Simulation summary

* CdHgSTe (R3m), at 1.5 GPa: PBEsol change in volume -2.907 %
* Ag6S2HCl (C2): PBE+D4 (remark: doubtful: it includes the strain energy of another functional's geometry) formation energy -0.09 eV per atom
* Al3In4P3As4 (R3m), -0.5% biaxial strain in the (0001) plane: PBEsol strain normal to the (0001) plane 0.290 %
* W2CsN6 (Fd-3m), at 5 GPa: PW91 density of states within about 0.4 eV of the Fermi level 0.966 states/eV per atom
* FeOCl, sheet: BLYP (remark: not the ground state) net magnetic moment 1.61 μB per atom
* ordered In0.5Ga0.5N (P3m1), +0.75% uniaxial strain along [1-100]: GFN1-xTB (tight binding) volume 15.0 Å³ per atom
* Al2NP (P-4m2), +1.6% biaxial strain in the (110) plane: PET-OMAD-S (machine-learned potential) energy relative to the unstrained cell 4.452 meV/atom, mean in-plane stress, positive in tension 2.998 GPa
* Nb2Hf3Ti2C7 (Imm2): MACE-MPA-0 (machine-learned potential) bulk modulus 273 GPa